Simulation summary

* gaseous AlOBr⁺, doublet, cation of: bromooxoaluminium: ωB97X-D3(BJ) harmonic normal-mode frequency no. 1 of 4 counted from the lowest 144 cm-1, harmonic normal-mode frequency no. 2 of 4 counted from the lowest 153 cm-1, harmonic normal-mode frequency no. 3 of 4 counted from the lowest 426 cm-1, harmonic normal-mode frequency no. 4 of 4 counted from the lowest 935 cm-1
* amorphous HfO2 with 6.7×10¹⁴ OH/cm², reaction [C6H5N]H* + Hf(NEtMe)4 → [C6H5N]Hf(NEtMe)3* + HNEtMe (Hf(NEtMe)4 = tetrakis(ethylmethylamido)hafnium) at a full inhibitor layer of aniline (bound by aniline + OH* → C6H6N* + H2O; 4.2 per nm²), 1.19 nm² cell: HSE06-D3(BJ)//r2SCAN+rVV10 (remark: not checked against measurements; a higher saddle may lie on the way; an unconfirmed saddle; crowded by its periodic images; one patch of a glass that a learned potential made) surface reaction barrier starting from the adsorbed state 2.58 eV
* low-density a-InGaZnO4 (ρ = 5.24 g/cm³), Zn atom (bonded to 4 O at 1.94 to 2.00 Å), defect-free, quenched sample 7: LAK on r2SCAN geometries (remark: such values missed their lab check; a learned potential made the glass) ⁶⁷Zn NMR quadrupolar coupling parameter C_Q -10.1 MHz
* Hf0.5Zr0.5O2 with the monoclinic P21/c structure, Co acceptors on 9.38% of the cation sublattice, O-site vacancies (4.69%) providing charge compensation, stress-free, one quasi-random Zr15Hf14Co3O61 cell: r2SCAN+rVV10 mean Born effective charge on Co atoms 2.24 e, mean Born effective charge on Hf atoms 5.08 e, mean Born effective charge on Zr atoms 5.20 e, mean Born effective charge on O atoms -2.56 e
* reaction Co(CH2CHCH2)(CO)3* → Co(CH2CHCH2)(CO)2* + CO* on Co/Si-terminated CoSi(100) precovered with 3.8 CO per nm², 1.56 nm² cell: optB88-vdW//rev-vdW-DF2 (remark: the same calculation in rev-vdW-DF2 missed its lab check on clean surfaces' barriers; the barrier may be too high, as the path starts above the reactants' lowest state; an earlier saddle may be higher) E_TS − E_IS, with the adsorbed reactant as initial state 0.45 eV, transition-state level on the energy profile, with the gas-phase reactant as zero -1.71 eV
* Mo_2/β-Si3N4(0001) (bare surface), lowest form found, unreacted with the surface: HSE06+D3(BJ)//r2SCAN+rVV10 (remark: the same calculation in r2SCAN+rVV10 missed its lab check; an atom lies within the surface; the program warned about an electronic state; the surface is metastable, as it has a lower form) −E_form per atom of the adsorbed cluster, relative to isolated adatoms (positive = stable) -0.06 eV, detachment energy of one atom to an isolated adatom -0.11 eV, E_bind per atom, free-atom reference (positive = stable) 5.20 eV
* diamond cubic elemental silicon in No. 227, substitutional Re (Re(Si)), net spin 1 μB at charge 0 and 0 μB at charge -1: DD-r2SCAN (remark: such values missed their lab check) vertical transition energy for radiative electron capture, initial charge state 0 0.65 eV, vertical photoionisation energy for electron release from charge state -1 0.76 eV, E_em^vert (h⁺ capture, initial q = -1) 0.39 eV, E_opt (vertical), hole photoionization to the valence band from charge 0 0.49 eV
* 4H-carborundum, Ca-on-C substitution (Ca(C)), on the 2b site with 4 Si neighbours at a mean 1.88 Å, with the pure elements as reservoirs: rev-vdW-DF2 with HSE06 band edges (remark: not converged with the cell's size; not checked against measurements) defect formation energy with E_F halfway between the VBM and CBM 9.51 eV, equilibrium charge state for a mid-gap Fermi level 2 e
* silver impurity at the (11-21)[1-100] symmetric tilt boundary in hexagonal close-packed ruthenium, substituting for Ru 1.9 Å from the boundary plane, one solute atom per 0.84 nm²: r2SCAN meta-GGA (remark: this method missed its lab check) E_seg relative to a substitutional site in bulk Ru (negative if bound) -0.34 eV
* bare Co(0001) surface, ordered monolayer of the alkyne C6H10 (R-C≡CH → RCC* + ½ H2, R = butyl), 3.81 molecules per nm², 1 per cell: rev-vdW-DF2 (remark: this kind of calculation missed its lab check; such tilts were far too large) chain tilt angle from the surface normal 53 deg
* pair of neutral Si and Tl atoms in vacuum, lowest electronic state found, relative to the separate atoms: scalar-relativistic Hartree-Fock (remark: not checked against measurements) potential energy of interaction with the atoms 0.25 Å apart 10561.0 eV, potential energy of interaction with the atoms 0.3 Å apart 6782.3 eV, potential energy of interaction with the atoms 0.35 Å apart 4579.3 eV, potential energy of interaction with the atoms 0.4 Å apart 3199.1 eV, potential energy of interaction with the atoms 0.45 Å apart 2281.3 eV, potential energy of interaction with the atoms 0.5 Å apart 1658.9 eV
* interstitial O in non-crystalline Ga2O3, at a site where it rests at charge 0 as a peroxide ion, with O bonded to Ga at 2.14 Å, Ga at 2.16 Å, and O bonded to Ga at 1.84 Å: HISS (remark: a learned potential made the glass; not checked against measurements, and a related check on crystals missed; a single hole may be bound too weakly; one site in one model) (0/-1) thermodynamic transition level below the conduction band edge 1.64 eV, (-1/-2) thermodynamic transition level below the conduction band edge 2.75 eV, (0/-1) thermodynamic transition level above the valence band edge 3.05 eV, (-1/-2) thermodynamic transition level above the valence band edge 1.93 eV
* gaseous chlorosilane (SiH3Cl), Cl atom (bonded to Si), isolated molecule: RPBE ΔSCF on r2SCAN+rVV10 geometries Cl 2p3/2 BE (vs. E_vac, one-point calibration to experiment) 206.22 eV, Cl 2p3/2 core-level shift with respect to H-bound Cl in gaseous HCl -1.17 eV
* gaseous SiF2ClBr, name: bromochlorodifluorosilane: PBE0-D3(BJ)//ωB97X-D3(BJ) ionization energy without geometry relaxation 11.52 eV, adiabatic ionisation energy 11.15 eV
* the gas-phase reaction AlH2Cl → AlH + HCl: transition-state theory on ωB97M-V//PBE0-D3(BJ) with Lindemann falloff (remark: this method missed its lab check on main-group rates) log10 k (s⁻¹) at 300 °C in 100 Pa N2 -15.7
* clean Mo(110) surface, reaction Mo(cht)(CO)3 → Mo(cht)(CO)2* + CO* (Mo(cht)(CO)3 = tricarbonyl(cycloheptatriene)molybdenum) at a full inhibitor layer of pyridine (bound by pyridine → C5H4N* + ½ H2; 4.6 per nm²), less one molecule per cell,, 1.54 nm² cell: optB88-vdW//r2SCAN+rVV10 (remark: not checked against measurements; a spectator ligand has slipped on or left its metal; the inhibitors move aside, over an unknown barrier) energy of the adsorbed products relative to the separated reactants -1.48 eV